First-principles data

Calculations on Zr$_5$Sb$_4$ (#193) with r²SCAN yield a density of 7.82 g/cm³, an energy above competing phases of 49 meV/atom, a cohesive energy of 5.07 eV/atom and a states at Fermi level of 0.70 per eV per atom. Calculations on Ti$_5$Pb$_3$ (#63) with r²SCAN yield a volume of 20.0 Å³ per atom. Calculations on the (001) surface of Fe7Ga (I4/mmm) with r²SCAN yield a surface energy of 2.04 J/m². With r2SCAN+U, we obtain for LaCoO$_3$ (#15) a density of 6.88 g/cm³. Experimentally, LaCoO3 (R-3c) has a density of 7280 kg/m³ (298 K, from lattice constants). With r2SCAN+D4, we obtain for the (102) surface plane of P$_4$O$_3$S$_6$ (#11) a surface energy of 0.12 J/m². With r²SCAN, we obtain for Co$_2$AlSi (#225) a net magnetic moment of 0.31 μB per atom. Calculations on ZnInSbTe (#160) with r2SCAN+rVV10 yield a bulk modulus of 47 GPa. With r²SCAN, we obtain for SrCo$_2$H$_6$ (#51) a volume of 9.0 Å³ per atom. Calculations on CuAlSeS (I212121) with r²SCAN yield a shear modulus of 35 GPa and a Young's modulus of 90 GPa. With r2SCAN+rVV10, we obtain for In$_4$SnSe$_8$ (#160) a shear modulus of 16 GPa and a Young's modulus of 44 GPa. Calculations on Ba4Ga2O7 (P21/c) with r2SCAN+rVV10 yield a net magnetic moment of 0.00 μB per atom. With HSE06, we obtain for BaSr$_3$Y$_2$Os$_2$O$_{12}$ (#201) a theoretical least direct gap of 2.03 eV. With r²SCAN, we obtain for the (21-30) surface of Hf6NiAl2 (P-62m) (no spin) a surface energy of 2.11 J/m². With derived from DFT (r2SCAN), we obtain for Os$_2$Ge$_3$ (#116) a band gap of the r2SCAN run from which G0W0 starts of 1.02 eV. Calculations on Mg$_3$HgTe$_4$ (#215) with the RPA on the volume (on r2SCAN's orbitals) yield a volume by the RPA of 33.62 Å³ per atom. Calculations on Fe13Pt3 (Pm-3m) with r²SCAN yield a theoretical band gap of 0.00 eV.